Computed values

HSE06 run on Al2GeS [I-42d, tetragonal] finished: computed least direct gap = 2.13 eV, computed band gap with spin-orbit coupling = 1.76 eV, density = 3.00 g/cm³, energy above competing phases = 47 meV/atom
HSE06 run on Ba2ZnF6 [I4/mmm] finished: computed least direct gap = 8.12 eV
HSE06 run on Hg2Nb2O7 [Fd-3m] finished: computed least direct gap = 2.65 eV, computed band gap with spin-orbit coupling = 1.99 eV, density = 8.13 g/cm³, energy above competing phases = 4 meV/atom [experiment: band gap 1.8 eV (n-type electrode)]
r2SCAN run on MgZn2P2 (magnesium zinc phosphide) [P-3m1, trigonal] finished: computed least direct gap = 1.72 eV
HSE06 run on Mg3In2S6 (magnesium indium sulfide) [R3, rhombohedral] finished: computed least direct gap = 2.73 eV, computed band gap with spin-orbit coupling = 2.73 eV, density = 2.99 g/cm³, energy above competing phases = 38 meV/atom
HSE06 run on stillwellite-type lanthanum borogermanate [P31, trigonal] finished: computed least direct gap = 6.09 eV, computed band gap with spin-orbit coupling = 6.07 eV
r²SCAN0 run on Bi2Mg4O9 (bismuth magnesium oxide) [P-3c1, trigonal] finished: computed least direct gap = 4.21 eV, density = 6.53 g/cm³, energy above competing phases = 11 meV/atom
HSE06 run on Mg2HgCdSe4 (magnesium mercury cadmium selenide) [I-4, tetragonal] finished: computed least direct gap = 2.09 eV
r²SCAN+U run on low-temperature trivanadium pentoxide finished: computed least direct gap = 0.62 eV [experiment: optical gap 0.62 eV (monoclinic, low-temperature, below the 430 K transition, optical data)]
HSE06 run on PdTeBrCl [P-1] finished: computed least direct gap = 1.49 eV
HSE06 run on LiBiSn3Te5 (lithium bismuth tin telluride) [R3m, rhombohedral] finished: computed least direct gap = 0.51 eV, density = 6.39 g/cm³, energy above competing phases = 14 meV/atom
HSE06 run on Li3LuBr6 [C2] finished: computed least direct gap = 5.85 eV